{"compound": "short-circuited Cr(110)/Hf0.5Zr0.5O2(001)/Cr(110) capacitor with a polar Pca2_1 film", "system": "8 cation planes thick, ordered alloy, bcc Cr strained to fit the film, abrupt single-domain model, polarization counted from cubic fluorite, polarized from bottom to top, with one O moved from the film's outermost layer into the electrode at the bottom interface, one per 79 Å², neutral cell, planes counted from the interface that the polarization points away from", "method": "r2SCAN+rVV10", "remark": "not checked against measurements; the electrode is strained by up to 5.4%", "defect-induced band shift relative to the Fermi level in cation plane 7 [eV]": -0.03, "defect-induced band shift relative to the Fermi level in cation plane 8 [eV]": 0.00}